| crystal | space group | system | method | remark | result |
|---|---|---|---|---|---|
| a shorted capacitor of polar (Pca21) Hf0.5Zr0.5O2 (001) between W(110) electrodes | - | 8 cation planes thick, ordered alloy, bcc W strained to fit the film, abrupt single-domain model, polarization counted from cubic fluorite, with 1 O added for each outermost cation at its top interface, polarized away from the top interface | LDA on r2SCAN+rVV10 geometries | not checked against measurements | Φ_n(top interface) − Φ_n(stoichiometric top interface) 0.44 eV |
| intact O2 molecule in the interstitial space of amorphous In–Ga–Zn oxide (In/Ga/Zn = 2/1/2) | - | at a void-edge site hosting molecular O2 (S = 1) at q = 0, one O coordinated to Zn at 2.32 Å and the other to no metal | hybrid DFT (HSE06) | a learned potential made the glass; not checked against measurements, and a related check on crystals missed; one site in one model; includes a lasting rearrangement of the glass | transition level ε(-1/0) measured down from the CBM 0.68 eV; transition level ε(-2/-1) measured down from the CBM 0.57 eV |
| O-doped wurtzite AlN with O on 6.25% of anion sites and charge-compensating vacancies on 2.08% of cation sites | - | (0001)-oriented film, +2% biaxial strain, Al47N45O3 supercell | r2SCAN+rVV10 | the same calculation in HSE06 missed its lab check | calculated band gap E_g (counting any defect levels) 3.66 eV |
| splitting of the IrI adsorbate into iridium and iodine adatoms on the silicon-terminated (011) face of IrSi (unit-cell edges b < a < c) | - | - | harmonic transition-state theory on optB88-vdW//rev-vdW-DF2 | the same calculation in rev-vdW-DF2 missed its lab check on barriers | lg(k_fwd/s⁻¹) at 200 °C 6.9; lg(k_fwd/s⁻¹) at 300 °C 7.8; lg(k_fwd/s⁻¹) at 400 °C 8.5; base-10 logarithm of the per-site reverse rate constant in s⁻¹ at 300 °C and unit coverages 12.4 |
| unsupported 8-cation-layer (011) slab cleaved from ferroelectric o-ZrO2 (Pca21) | - | polar axis c, in-plane lattice relaxed, with areas as cut, with 1 × (OH⁻ added on the positive face and H⁺ added on the negative face) per 38 Å² cell | one-shot HSE06 on r2SCAN+rVV10 orbitals and geometries | not checked against measurements | E_surf (mean of both faces, relative to the crystal and free H2O at 0 K) 1.01 J/m²; ΔE vs. bulk m-phase (P21/c) and free H2O at 0 K 360.4 meV per cation; energy of the uncleaved crystal above the bulk monoclinic phase (space group P21/c) 62.4 meV per cation |
| gaseous RhH(PF3)2⁻ | - | doublet, anion of: hydridobis(trifluorophosphine)rhodium | ωB97X-D3(BJ) | - | distance between the rhodium and hydrogen atoms 1.620 Å; centre-to-ligand Rh–P distance 2.121 Å; min ∠H-Rh-P 92 degrees; widest H–Rh–P angle 93 degrees; angle between two Rh–P bonds 128 degrees |
| clean Mo(110) | - | Si atom (bonded to 2 H and N, and to 2 Mo of the surface; one of 2 alike) of intact adsorbed trisilylamine, surface coverage 0.89 nm⁻² | RPBE ΔSCF on r2SCAN+rVV10 geometries | not checked against measurements; partly dissociated, with a bond stretched by over 18%; at best metastable, as a reacted form is lower | Si 2p3/2 core-electron binding energy shift (ΔCEBE) relative to Si attached to 3 H and N in an isolated SiH3(NSi2H6) molecule, once the adsorbate-free surface's work function is added -2.11 eV |
| a-Y2O3 | - | reaction Y-O + HF → Y-F + H-O of one molecule with one Y-O bond, at one representative 2.25 Å Y–O bond, attacked Y coordinated by 6 O, leaving O by 4 Y at 97°, 100° and 149° to that bond | PBE0-D3(BJ) on r2SCAN+rVV10 geometries | a learned potential made the glass; the molecule falls apart with no barrier; the attacked bond doesn't fully break | calculated product-state energy gap of the cell at the Gamma point 6.03 eV |
| gaseous Rh(OMe)3⁻ | - | doublet, anion of: trimethoxorhodium | ωB97X-D3(BJ) | - | q_Hirshfeld(Rh) 0.33 e; min. Hirshfeld charge, single OCH3 ligand -0.46 e; highest charge on one methoxido ligand from Hirshfeld population analysis -0.41 e; Hirshfeld atomic spin population of rhodium 0.80; lowest sum of Hirshfeld atomic spin populations over one methoxido ligand -0.01; highest Hirshfeld spin population on any one OMe ligand 0.10 |
| clean W(110) | - | reaction Hf(NEtMe)4 → C12H31HfN4* + H* (by C-H scission; Hf(NEtMe)4 = tetrakis(ethylmethylamido)hafnium) at a full inhibitor layer of aniline (bound by aniline → C6H6N* + ½ H2; 2.0 per nm²), less one molecule per cell,, cell footprint 1.48 nm² | optB88-vdW//r2SCAN+rVV10 | not checked against measurements | final-state energy with products adsorbed, relative to reactants at infinite separation -2.14 eV |
| bimolecular oxidative-addition reaction between Ru(CO)4(g) and NH3(g) producing RuH(NH2)(CO)4(g) | - | - | ωB97M-V//ωB97X-D3(BJ) | - | transmission coefficient κ (Eckart tunneling, highest TS, 100 °C) 3.5; transmission coefficient κ (Eckart tunneling, highest TS, 200 °C) 2.1; transmission coefficient κ (Eckart tunneling, highest TS, 300 °C) 1.6; transmission coefficient κ (Eckart tunneling, highest TS, 400 °C) 1.4 |
| gas-phase dissociation Al2Me6⁻ (rearranged) → AlMe3⁻ + AlMe3 | - | - | ωB97M-V//ωB97X-D3(BJ) | not checked against measurements | ΔE of dissociation at 0 K 1.18 eV |
| polar orthorhombic (Pca21) Hf0.5Zr0.5O2 with Mg on 3.12% of the cation sites and compensating vacancies on 1.56% of the O sites | - | (001) film at -2% biaxial strain, one quasi-random Zr16Hf15MgO63 cell | DFT (LDA) | not checked against measurements | cell length a 5.084 Å; unit-cell edge b 4.896 Å; lattice constant c 5.098 Å |
| surface reaction Al(CH3)* + H* = Al* + CH4* on the Al/Sc-terminated (111) facet of Al3Sc | - | - | rev-vdW-DF2 | this method puts whole depositions too far uphill | reaction energy E_rxn, non-interacting separate adsorbates 0.23 eV |
| nickel monoaluminide | Pm-3m, #221 | Rh diffusing by the vacancy mechanism, substitutional on the Ni site, paired with V_Ni | DFT (r2SCAN) | - | Bader charge on Rh in the most stable configuration -2.83 e; magnetic moment of Rh in the lowest-energy state 0.0 μ_B; relaxation volume in the lowest-energy state 0.7 Å^3; shortest Rh–Al interatomic distance in the most stable configuration 2.52 Å; shortest Rh–Ni interatomic distance in the most stable configuration 2.85 Å |
| atomic O adsorbed on hydroxylated monoclinic HfO2(-111), with 2.3 terminal OH and 2.3 bridging OH per nm² | - | coverage of 0.76 nm⁻² | RPA@PBEsol//r2SCAN+rVV10 | not checked against measurements | adsorption energy, defined as E(adsorbate/surface) − E(surface) − E(free adsorbate) -2.17 eV |